DFT results

At the r2SCAN+rVV10 level, AgIn₅Te₈ (P4̄2m, #111) (remark: without LO-TO splitting) shows a highest-frequency Γ mode without LO–TO splitting of 191 cm-1.

At the r2SCAN meta-GGA level, Y3ZrN4 (Cmmm) shows a ΔEf of -1.97 eV/atom.

At the r2SCAN meta-GGA level, Ti₃GaN (Cmcm, #63) shows a ρ(300 K) for 8 nm × 8 nm wire (r2SCAN, SOC-corrected where applicable) of 20.6 uOhm cm, a τ_Drude (300 K, r2SCAN, SOC-corrected where applicable) of 11.7 fs, a ρph(77 K) from Ziman's formula (r2SCAN, with any SOC correction) of 2.73 uOhm cm, a plasma energy ħω_p calculated with r2SCAN, including any SOC shift of 3.73 eV, a r2SCAN phonon-limited temperature coefficient of resistivity α at 300 K with any correction for spin-orbit coupling of 0.410 % per K and a resistivity anisotropy ρ_max/ρ_min of 6.72.

At the r2SCAN meta-GGA level, Nb₂PdAl₃ (P6₃/mmc, #194) shows a mean atomic volume of 15.6 Å3/atom.